Computed values

According to r2SCAN+rVV10//rev-vdW-DF2, Mo/N-terminated β-Mo₂N(001) with adsorbed MoO₂(HCl)NCl (remark: the same calculation in rev-vdW-DF2 missed its lab check; some starts fell apart, so it may be short-lived) has a formation energy relative to Mo(s), HCl(g), NH₃(g), H₂O(g) and H₂(g) of -4.39 eV. According to RPBE//r2SCAN+rVV10, the reaction O(surface) + 1/2 S2(g) → S(surface) + 1/2 O2(g) on initially bare amorphous HfO2, after replacing 2.5 O per nm² by S (1.20 nm² cell) (remark: not checked against measurements; a rebuilt layer, which a real surface needn't reach; one patch of a glass that a learned potential made) has an integral reaction energy at this coverage, averaged from zero coverage of 1.56 eV. According to TASK, an O-vacancy center near the interface of a nitrided SiO₂ gate dielectric on polar-oriented 4H-SiC (Si-face 4H-SiC(0001) with nitrided SiO₂, site bonded to 2 Si in the amorphous SiO₂, 3.9 Å from interface 1) (remark: one site in one model; one charge is only metastable; not converged with the cell's size; the same calculation in HSE06 missed its lab check) has an Et − Ev (+2/0), 4H-SiC of -0.13 eV. At the LAK on r2SCAN geometries level, 3C-SiC (F-43m) with As on 3.7% of the Si sites (1.8×10²¹ cm⁻³) (periodic array of neutral dopants, at the undoped r2SCAN lattice, no spin-orbit coupling) (remark: the same calculation in HSE06 missed its lab check) shows a computed band gap change of the undoped host at the same electron concentration in a jellium background of -0.060 eV, an optical mass of the pristine host at the same free-electron density with compensating jellium of 0.385 m_e and an unscreened ωp of the jellium-compensated pristine host at equal electron concentration of 2.53 eV. According to HSE06, arsenic-vacancy-assisted migration of arsenic-site antimony in CuAu-I ordered GaInAs₂ (an ordered alloy, path: the lowest for long-range travel, charge +1) (remark: a rival form or path lies close; not checked against measurements) has a lowest eigenvalue of the saddle-point elastic dipole tensor relative to the orientation-averaged ground state (positive for lattice expansion) of -5.3 eV, a middle eigenvalue of ΔP = P_saddle − ⟨P_ground state⟩, with ⟨ ⟩ the average over orientations (positive for lattice expansion) of 2.4 eV and a largest eigenvalue of ΔPij = Pij(saddle) − ⟨Pij(ground state)⟩ averaged over orientations (positive for lattice expansion) of 5.6 eV. According to r2SCAN+rVV10, the reaction O-H* + Hf(NMe2)4 → O-Hf(NMe2)3* + HNMe2 (with further changes of bonds; Hf(NMe2)4 = tetrakis(dimethylamido)hafnium) on TiN(111), with a full layer of O in the places of the next N, and H on one O in three (0.93 nm² cell) (remark: not checked against measurements; other bonds change too) has an overall reaction energy, separated reactants to separated products of -3.21 eV. According to B2GP-PLYP-D3(BJ)//ωB97X-D3(BJ), the gas-phase ion-pair formation e⁻ + ZnEt(SH) → ZnEt⁺ + SH⁻ + e⁻ (remark: not checked against measurements) has a 0 K thermochemical limit for the reaction of 8.35 eV. According to PBE0-D3(BJ)/SMD//B3LYP-D4 with no outer waters, the aqueous half-reaction [MoOF3(H2O)2] + H⁺ + e⁻ ⇌ [MoF3(OH)(H2O)2] (remark: the same calculation in ωB97M-V/SMD missed its lab check; the method's mean absolute error on like measurements is 0.38 V) has a standard reduction potential vs. SHE of -0.24 V. At the one-shot HSE06 on r2SCAN+rVV10 orbitals and geometries level, a free-standing (100) film of 6 cation layers cut from cubic (fluorite, Fm-3m) CeO2 (with 2 H2O taken up on each face per 29 Å² cell) (remark: not checked against measurements; sensitive to the arrangement of H; the k-mesh can miss a band edge) shows an ionisation energy (mean of both faces) of 6.88 eV. At the PBE0-D3(BJ)//ωB97X-D3(BJ) level, gas-phase NH₂⁺ formation via e⁻ + IrF(NH₂) → IrF + NH₂⁺ + 2e⁻ (remark: not checked against measurements; includes a large, rough spin-orbit shift; a ground state's spin is unsure) shows a 0 K thermochemical limit for the reaction of 14.83 eV. At the LDA level, wurtzite AlN with Ca on 12.5% of the cation sites and compensating vacancies on 4.17% of the N sites (fully relaxed, single Al₄₂Ca₆N₄₆ SQS) shows a longitudinal wave velocity along the c axis at constant electric displacement of 9.60 km s⁻¹. At the DD-RSH-CAM level, interstitial N in 3R-MoS2 (R3m) (remark: a lower state may be missing; this method missed its lab check) shows a (0/-) thermodynamic transition level above the valence band edge of 0.61 eV and a (0/-) thermodynamic transition level below the conduction band edge of 0.77 eV. At the rev-vdW-DF2 on r2SCAN+rVV10 geometries level, one Ru atom on defect-free freestanding single-layer 1T-PtS₂ (remark: not checked against measurements; may not be converged; assumes that the spin changes freely) shows an Eb for penetration through the sheet, from the most stable site of 1.98 eV. According to r2SCAN+rVV10, a loss peak (mostly the Ge-H stretch of GeH bonded to Ge and two Si) in the infrared difference spectrum (after less before, reacting groups only, field normal to the surface, 20 cm-1 line width) of the step Si-H* + HfCl4 → Si-HfCl3* + HCl on Si₀.₅Ge₀.₅(100)-(2×1) at 1 ML H coverage (one H on each dimer atom) (1.2 nm² supercell) (remark: one random arrangement of the alloy; the product may have lower forms) has a harmonic frequency of 2065 1/cm. At the PBE0-D3(BJ)//ωB97X-D3(BJ) level, the gas-phase electron-impact dissociative ionization e + SiH₃O → Si(O)H₂⁺ + H + 2e (parent molecule: siloxy radical) (remark: not checked against measurements) shows a 0 K thermochemical limit for the reaction of 11.73 eV. According to PBE0-D3(BJ)//ωB97X-D3(BJ), the gas-phase dissociative electron attachment e⁻ + SnI2 → SnI⁻ + I (remark: not checked against measurements) has a 0 K thermochemical limit for the reaction of 1.16 eV. According to ωB97M-V//r2SCAN+rVV10, the reaction H* + H* → H2(g) (recombinative desorption) at neighbouring atoms of two dimers in one row (Si-H and Si-H) on H-covered Si₀.₇₅Ge₀.₂₅(001)-(2×1) under −1.0% epitaxial strain, commensurate with Si (surface cell area 2.36 nm²) (remark: r2SCAN+rVV10 missed its lab check on barriers; one random arrangement of the alloy) has an activation barrier of 2.83 eV, a barrier for the back reaction of the adsorbed products of 0.13 eV and an overall activation energy, largest rise from any state to a later one, with desorption included of 2.83 eV. According to rev-vdW-DF2 on r2SCAN+rVV10 geometries, one Zr atom on free-standing monolayer 1H-MoS2 with one Mo vacancy (remark: the same calculation in r2SCAN+rVV10 missed its lab check) has a binding energy at the most stable site, relative to the free atom (positive = bound) of 13.73 eV and a lowest-energy-site energy with respect to an adatom on the pristine monolayer of -10.33 eV. At the HSE06 level, a substitutional chlorine impurity in diamond (C) (lowest-energy structure taken separately for each charge) (remark: the spin is unsure) shows a (0/-1) charge transition level above the VBM at -1.5% hydrostatic volume change of 4.000 eV, a (0/-1) charge transition level above the VBM at +1.5% hydrostatic volume change of 3.965 eV, a (0/-1) transition level above the valence band maximum under -2% biaxial (001) in-plane strain, for the lowest-energy orientation of 3.778 eV, a (0/-1) transition level above the valence band maximum under +2% biaxial (001) in-plane strain, for the lowest-energy orientation of 3.487 eV, a defect level E(0/-1) − Ev in the most stable orientation, uniaxially stressed along [110] to -1% strain of 3.857 eV and a defect level E(0/-1) − Ev in the most stable orientation, uniaxially stressed along [110] to +1% strain of 3.729 eV. At the rev-vdW-DF2 level, an ordered monolayer of the silanetriol C11H26O3Si (O-H* + R-Si(OH)3 → O-Si(OH)2R* + H2O, R = undecyl) on β-Si₃N₄(0001) (6.0 OH/nm², 6.0 NH/nm²) (4 molecules/nm², 2 per cell) (remark: this kind of calculation missed its lab check; the silanes aren't cross-linked) shows a z_max(molecules) − z_max(uncoated surface), excluding H atoms of 15.6 Å. At the r2SCAN+rVV10 level, polar orthorhombic (Pca21) HfO2 with Y on 6.25% of the cation sites, Si on 3.12% of the cation sites and compensating vacancies on 1.56% of the O sites (stress-free, one quasi-random Hf29Y2SiO63 cell, uniform polarization reversal with oxygen crossing the cation planes, through Pbcm) shows an average anion displacement during polarization switching, measured against the cations of 0.742 Å and an average dynamical charge per anion along the switching path of -2.03 e. According to RPBE at r2SCAN's lattice, interstitial N in 4H-SiC (P63mc) (4H polytype, charge +1, C1 but nearly Cs symmetry, local vibrational mode: the highest of 3, mainly a stretch of C-N) has a harmonic vibrational frequency of 1392 1/cm. According to harmonic transition-state theory on r2SCAN+rVV10//rev-vdW-DF2, Ni(CH₂CHCH₂)₂(ads) → Ni(CH₂CHCH₂)(ads) + CH₂CHCH₂(ads) on NiSi₂(111) with Si termination (remark: the same calculation in rev-vdW-DF2 missed its lab check on barriers) has a decadic logarithm of the forward rate coefficient in s⁻¹ at 200 °C of 11.5, a decadic logarithm of the forward rate coefficient in s⁻¹ at 300 °C of 11.9, a decadic logarithm of the forward rate coefficient in s⁻¹ at 400 °C of 12.1, a log10 of the reverse rate constant in s⁻¹ at 300 °C, per site at unit coverages of 7.2 and a log10 of the reactive sticking coefficient at 300 °C of 0.0. According to ωB97M-V//ωB97X-D3(BJ), the gas-phase bond fission of TiH₃Cl yielding TiH₃ + Cl (remark: not checked against measurements) has a dissociation energy at 0 K of 4.33 eV. According to r2SCAN+rVV10//PBE0-D3(BJ), the gas-phase reaction Hf(N(CH3)2)4 → Hf(N(CH3)2)3(CH3N) + CH3 (remark: not checked against measurements) has a ΔrH(298 K) of 305.4 kJ mol⁻¹. According to PW6B95-D3(BJ)//ωB97X-D3(BJ), the gas-phase oxidative addition of SiH₂Cl₂ to RhCl(PF₃)₂ to form Rh(SiH₂Cl)Cl₂(PF₃)₂ (remark: the same calculation in ωB97M-V missed its lab check on activation energies) has an enthalpy of the singlet transition state relative to the separated reactants at 298 K of -42.4 kJ mol⁻¹. At the r2SCAN+rVV10 level, Si(111) bearing one H per top Si atom, following adsorption of 1.7 H per nm² (surface unit cell of 1.15 nm²) (remark: a rebuilt layer, which a real surface needn't reach) shows a pre-modification mean Bader charge of surface Si that becomes bonded to 1 added H of -0.01 e, a q_Si from Bader analysis, averaged over surface Si with 1 bonded added H, after modification of 0.64 e, a mean Si–Si back-bond length before modification, for back bonds that stay intact, surface Si bonded to 1 of the added H of 2.350 Å and a mean interatomic distance along intact Si–Si back bonds in the modified surface, for surface Si binding 1 added H of 2.362 Å. According to r2SCAN on HSE06 geometries, nitrogen incorporated on the oxygen sublattice in β-Ga₂O₃ (charge +2, spin 1/2, on the O site with 3 Ga at a mean 1.91 Å, about C1 symmetry, nucleus: Ga with 5 O at 1.92 to 2.09 Å and 1 N at 2.10 Å, 2.1 Å from the atom with the most spin) has an e²qQ/h for ⁶⁹Ga of -6.79 MHz and a net spin within the atom's Voronoi cell of -0.002 electrons. At the rev-vdW-DF2//r2SCAN+rVV10 level, SiH2Cl2 adsorbed on germanium (100) surface, 2×1 dimer reconstruction, with one hydrogen atom on each dimer atom (1.28 nm² surface unit cell) (remark: not checked against measurements) shows a molecular adsorption energy, E(surface + molecule) − E(surface) − E(molecule) of -0.25 eV. At the HSE06 level, ZrO₂ with the monoclinic P21/c structure and 9.38% cationic substitution by Ce (fully relaxed, single Zr₂₉Ce₃O₆₄ SQS) (remark: not checked against measurements) shows a ⟨ε∞⟩ of 4.59. At the r2SCAN on HSE06 geometries level, an oxygen interstitial next to an oxygen interstitial in alpha-quartz SiO₂ (P3₂21) (charge -1, spin 1/2, about C1 symmetry, nucleus: Si with 4 O at 1.59 to 1.63 Å, 3.21 Å from the atom with the most spin) shows a net spin within the atom's Voronoi cell of 0.000 electrons. At the transition-state theory on PBE0-D3(BJ) level, the gas-phase reaction Hf(NEt2)(OMe)3 → Hf(NHEt)(OMe)3 + C2H4 (remark: not checked against measurements) shows a log10 k_uni (s⁻¹) in the high-pressure limit at 200 °C of -16.9, a log10 k_uni (s⁻¹) in the high-pressure limit at 300 °C of -11.6 and a log10 k_uni (s⁻¹) in the high-pressure limit at 400 °C of -7.9.